Computed values

According to DFT (r2SCAN), Sr2Mg16Ag (space group R3m) has a Vzz(Ag) of 2.30 ×10²¹ V/m² and an electric field gradient asymmetry η at the silver nucleus of 0.00.

According to r2SCAN+U, monoclinic CuMnTeO6 (space group Pc) has an average atomic basin volume of copper from Bader analysis of 8.2 Å3, an average atomic basin volume of manganese from Bader analysis of 6.8 Å3, an average atomic basin volume of tellurium from Bader analysis of 8.6 Å3 and an average atomic basin volume of oxygen from Bader analysis of 11.6 Å3.

According to DFT (r2SCAN), orthorhombic ScZr2Cu3 (space group Cmmm) has a Vzz(Sc) of -0.58 ×10²¹ V/m², an electric field gradient asymmetry η at the scandium nucleus of 0.32, a Sc quadrupolar coupling magnitude of 3.11 MHz and a Sc NQR frequency ν_NQR (highest line) of 0.659 MHz.

According to hybrid DFT (HSE06), cubic Cs2UBr6 (space group Fm-3m) has a calculated bandgap energy of 3.01 eV.

According to DFT (r2SCAN), tetragonal Ni9PdAl2 (space group P4/mmm) has a number of 3d electrons per nickel atom in filled states of 8.8, a normalized first moment of the occupied Ni 3d projected density of states about EF of -2.09 eV, a number of 4d electrons per palladium atom in filled states of 9.3, a normalized first moment of the occupied Pd 4d projected density of states about EF of -3.67 eV, a number of 3p electrons per aluminum atom in filled states of 2.5 and a normalized first moment of the occupied Al 3p projected density of states about EF of -4.38 eV.

At the DFT (r2SCAN) level, monoclinic Tl2CuPu3O12 (space group C2/m) shows a hole effective mass along a of 0.95 m_0 and a mh* along b of 2.7 m_0.

According to hybrid DFT (HSE06), C3H8NO5P (space group P21/c) has a calculated smallest direct band-gap energy Eg,dir of 7.12 eV and a bandgap calculated with spin–orbit coupling (SOC) of 7.12 eV.

At the DFT (r2SCAN) level, ZrFeIr (space group Imma) shows a bandgap calculated with spin–orbit coupling (SOC) of 0.00 eV.

According to DFT (r2SCAN), orthorhombic KBa4(BO3)3 (space group Ama2) has a density of states effective mass for electrons of 0.58 m_0, a conduction band effective density of states Nc at room temperature of 1.1e+19 cm⁻³, a spacing of the two lowest CBs of 0.62 eV, a valence-band hole effective mass of 8.7 m_0, a hole density-of-states effective mass of 5.7 m_0 and an effective valence band density of states (300 K) of 3.4e+20 cm⁻³.

According to DFT (r2SCAN), cubic Co3MnS4 (space group P-43m) has a ∂Eg/∂p of -79.4 meV/GPa, a calculated ∂Eg/∂(ln V) of 3.10 eV, a calculated dE_g^dir/d ln V of 4.62 eV, a logarithmic volume derivative of the magnetic moment of 0.45 and a bulk modulus of 39.0 GPa.

According to DFT (r2SCAN), Mg4MoPt15 (space group P4/mmm) has a dNN(Mg–Pt) of 2.75 Å, a dNN(Mo–Pt) of 2.75 Å and a smallest platinum–platinum separation d_min of 2.75 Å.

According to r2SCAN+rVV10, monoclinic ScPu2Cl6 (space group C2/m) has a DOS(EF) (with SOC) of 0.63 per eV per atom.